First-principles data

HSE06 on r2SCAN geometries run on amorphous 5:1:6 indium-gallium-zinc oxide, Zn atom (bonded to 3 O; to 4 O without the defect; 1.84 Å from the defect) at an O vacancy (charge 0; the missing O was bonded to 3 In and 1 Zn; nearest metals In at 1.5 Å, Zn at 1.8 Å, In at 2.3 Å, In at 2.9 Å and Zn at 3.3 Å) (remark: such values missed their lab check; a learned potential made the glass) finished: ⁶⁷Zn quadrupolar coupling constant C_Q = -20.2 MHz
r2SCAN-D4//ωB97X-D3(BJ) run on the gas-phase ion-pair formation e⁻ + HfF(NMe2)3 → Hf(NMe2)3⁺ + F⁻ + e⁻ (remark: not checked against measurements) finished: thermochemical threshold at 0 K = 9.00 eV
ωB97M-V//r2SCAN+rVV10 run on alpha-AlF₃ (011̄2), 6-fold coordinated site, reaction Al(dmae)* + F* + Hdmae(g) → Al(dmae)2* + HF(g) (dmae = 2-dimethylaminoethoxide) at a top Al atom (originally bonded to 6 F), 1.92 nm² cell (remark: not checked against measurements; crowded by its periodic images) finished: reaction energy for uptake of the ligand = -0.42 eV
DD-RSH-CAM run on hexagonal cadmium selenide, Ru at the Cd position (remark: spin-orbit coupling matters here, and is left out; less sure for a partly filled d or f shell) finished: (0/+1) defect level above the top of the valence band = 0.71 eV, (0/+1) defect level below the bottom of the conduction band = 1.39 eV
r2SCAN meta-GGA run on Zr2Au [I4/mmm], r2SCAN structure (remark: the lattice has imaginary phonons at 295 K in one or more functionals) finished: a-axis ρ₀λ figure of merit in the constant-mean-free-path approximation = 19.5 ×10⁻¹⁶ Ω m², (ρ₀λ)_c, constant mean free path = 21.0 ×10⁻¹⁶ Ω m², resistivity × mean free path (constant MFP, based on direction-averaged conductivity) = 20.0 ×10⁻¹⁶ Ω m²
HSE06 hybrid DFT run on zincite (zinc oxide), Au at the Zn position, charge +2, spin 1/2, about Cs symmetry, nucleus: O with 3 Zn at 2.01 to 2.03 Å and 1 Au at 2.31 Å, with the most spin finished: ¹⁷O A_iso = -62.6 MHz, axial component of the ¹⁷O hyperfine tensor, (A∥ − A_iso)/2 = -90.0 MHz, C_Q(¹⁷O) = -10.4 MHz, asymmetry parameter η = 0.10, net spin within the atom's Voronoi cell = 0.565 electrons, s-projected spin magnetization within the atom's PAW sphere = 0.012 electrons
RPBE//r2SCAN+rVV10 run on originally pristine, bare β-phase Si₃N₄(101̄0) surface with 3 O in place of 2 N at each of 0.8 locations per square nanometer, reaction 2 N(surface) + 3 H2O(g) → 3 O(surface) + 2 NH3(g), 1.32 nm² cell (remark: not checked against measurements; a rebuilt layer, which a real surface needn't reach) finished: mean energy of reaction for building up this coverage from zero = -6.52 eV
CCSD(T)//ωB97X-D3(BJ) run on the gas-phase dissociative electron attachment e⁻ + InMe(SiMe3) → In(SiMe3)⁻ + CH3 (remark: not checked against measurements) finished: thermochemical threshold at 0 K = 0.73 eV
ωB97M-V//r2SCAN+rVV10 run on F-terminated β-Ga₂O₃(010) (11.6 F/nm²), reaction Ga* + 3 F* + 3 H2O(g) → Ga vacancy + Ga(OH)3(g) + 3 HF(g) at a top Ga atom (originally bonded to 3 F and 2 O), 1.37 nm² cell (remark: r2SCAN+rVV10 missed its lab check on which materials etch; the surface is metastable, as it has a lower form) finished: energy change of the overall reaction per etched atom = 5.55 eV
B3LYP-D4/C-PCM with no outer waters run on [Mn(H₂O)₆]²⁺ complex in water, octahedral, sextet finished: maximum harmonic vibrational wavenumber = 3829 cm⁻¹
HISS run on 4H-silicon carbide, Fe at an interstitial site, net spin 2 μB at charge 0 and 1 μB at charge -1 (remark: from an extrapolated curve; such barriers missed their lab check, and real ones can be far lower) finished: classical activation energy for electron capture at charge 0, from the CC diagram = 0.00 eV
ωB97M-V//ωB97X-D3(BJ) run on the gas-phase dissociative electron attachment e⁻ + MeSO3H → CH3SO3⁻ + H, parent molecule: methanesulfonic acid (remark: not checked against measurements) finished: thermochemical threshold at 0 K = 0.22 eV
LAK on r2SCAN geometries run on amorphous InGaZnO₄ quenched at 3 K/ps, O atom (neighbours Ga at 1.90 Å (which has 3 O), Zn at 1.95 Å (4 O), Zn at 2.02 Å (4 O), Zn at 2.04 Å (4 O); 2.84 Å from the defect) at an O vacancy (charge +1; the missing O was bonded to 1 Ga and 3 Zn; nearest metals Ga at 1.8 Å, Zn at 2.1 Å, Zn at 2.9 Å, Zn at 3.1 Å and Ga at 3.3 Å) (remark: not checked against measurements; a learned potential made the glass; it may ionize in a larger cell; this form is never the stable one in HSE06) finished: Fermi contact coupling A_iso of ¹⁷O = -68.4 MHz, principal ¹⁷O hyperfine coupling constant of smallest magnitude = -56.6 MHz, principal ¹⁷O HFCC (middle in magnitude) = -56.9 MHz, ¹⁷O HFC tensor principal value of greatest magnitude = -91.7 MHz
a collision-limit estimate on CCSD(T)//PBE0-D3(BJ) run on gas-phase reaction TaF5(NCMe) → TaF5 + MeCN, NCMe: acetonitrile (remark: not checked against measurements) finished: log₁₀ of the upper-bound high-pressure-limit rate coefficient in s⁻¹ at 200 °C = 7.2, log₁₀ of the upper-bound high-pressure-limit rate coefficient in s⁻¹ at 300 °C = 9.1, log₁₀ of the upper-bound high-pressure-limit rate coefficient in s⁻¹ at 400 °C = 10.3
r2SCAN+rVV10 run on bare Ru(0001) slab, reaction AlCl3 → AlCl2* + Cl* at a full inhibitor layer of aniline (bound by aniline → C6H6N* + ½ H2; 1.9 per nm²), 1.57 nm² cell (remark: not checked against measurements; an unconfirmed saddle) finished: transition-state energy relative to the separated reactants = -2.56 eV, activation energy E_a referenced to the adsorbed state = 0.16 eV, shift of the transition-state energy by the inhibitor, inhibited less uninhibited surface, each at its best site = 0.06 eV
HSE06 hybrid DFT run on α-gallium nitride, Ge at the N position, charge 0, spin 1/2, about C1 symmetry, nucleus: Ga with 3 N at 1.93 to 1.96 Å and 1 Ge at 2.26 Å, 2.26 Å from the atom with the most spin (remark: the isotropic part lacks core polarization) finished: gallium-69 contact hyperfine constant = 31.6 MHz, dipolar hyperfine coupling T(⁶⁹Ga) (A∥ = A_iso + 2T) = 15.5 MHz
PBEsol on HSE06 geometries run on bixbyite In2O3 [Ia-3], N on O's site next to interstitial F, charge -1, spin 1/2, about C1 symmetry (remark: a lower, rearranged state exists) finished: combined contribution of all fluorine atoms to the net spin magnetisation = 0.00 electrons, combined contribution of all indium atoms to the net spin magnetisation = 0.00 electrons, combined contribution of all nitrogen atoms to the net spin magnetisation = 0.75 electrons, combined contribution of all oxygen atoms to the net spin magnetisation = 0.25 electrons
PBE0-D3(BJ)//ωB97X-D3(BJ) run on gas-phase dissociative ionization e⁻ + TMDSO → (CH3)2SiHOSi(CH3)2⁺ + H + 2 e⁻, parent molecule: 1,1,3,3-tetramethyldisiloxane (remark: not checked against measurements) finished: thermochemical threshold at 0 K = 9.67 eV
r2SCAN ΔSCF on r2SCAN+rVV10 geometries run on fluorinated monoclinic HfO₂(1̄11) surface (18.3 F/nm²), surface O atom (bonded to 3 Hf; 3.2 Å below the adsorbate-free surface's top heavy atom) beside reacted InMe3 (split into C2H6In (on F) and CH3 (on Hf)), coverage 0.76 per nm² (remark: its lab check passed, but had no case like this; the surface is metastable, as it has a lower form; other products may be lower) finished: O 1s core-electron binding energy (CEBE) from the adsorbate-free substrate's vacuum level on a scale anchored to one measured line = 537.53 eV, ΔBE(O 1s) vs. the substrate peak = -0.31 eV, ΔBE_initial(O 1s) vs. substrate peak = -0.31 eV, final-state component of the O 1s CLS (referenced to the substrate line) = 0.00 eV
HSE06-D3(BJ) on r2SCAN+rVV10 geometries run on 5-layer stack of BN in Ab Bc Ca Ac Ca stacking, sites lettered from the bottom, anions in capitals (remark: not checked against measurements) finished: electrostatic potential of the top vacuum region relative to the bottom one = 231.2 mV, 2D sheet polarization normal to the plane (positive toward the top) = 2.047 pC/m
r2SCAN with spin–orbit coupling run on Au3Cd5 [I4/mcm], r2SCAN structure finished: G/A (ballistic) across (001) = 0.347 ×10¹⁵ S/m², G/A (ballistic) across (100) = 0.319 ×10¹⁵ S/m², G/A (ballistic) across (110) = 0.296 ×10¹⁵ S/m², G/A (ballistic) across (101) = 0.331 ×10¹⁵ S/m², G/A (ballistic) across (111) = 0.329 ×10¹⁵ S/m²
harmonic transition-state theory on rev-vdW-DF2 run on elementary step MoO(C₂H₄)F₃* + * → MoOF₃* + C₂H₄* on Mo(110) (remark: this method missed its lab check on barriers) finished: lg(k_fwd/s⁻¹) at 200 °C = 10.6, lg(k_fwd/s⁻¹) at 300 °C = 10.9, lg(k_fwd/s⁻¹) at 400 °C = 11.2, base-10 logarithm of the per-site reverse rate constant in s⁻¹ at 300 °C and unit coverages = 6.2
HSE06 on r2SCAN geometries run on amorphous In-Zn-O with In:Zn = 1:2, O atom (bonded to 4 Zn; to 3 Zn without the defect; 3.60 Å from the defect) at interstitial H (charge +1; as a hydroxyl; nearest metals Zn at 2.5 Å, Zn at 2.5 Å, In at 2.7 Å, In at 2.9 Å and Zn at 3.1 Å) (remark: such values missed their lab check; a learned potential made the glass; includes a lasting rearrangement of the glass) finished: ¹⁷O quadrupole coupling constant (C_Q) = -2.59 MHz
r2SCAN-D4//PBE0-D3(BJ) run on gaseous NbI finished: energy of the broken-symmetry triplet relative to the quintet = 62.4 kJ/mol